tetragonal In$_{3}$MgSr (I-4m2, #119), (100) slab, 7.0 Å film | SCAN+rVV10 (remark: doubtful: it includes the strain energy of another functional's geometry) | surface energy: 0.89 J/m²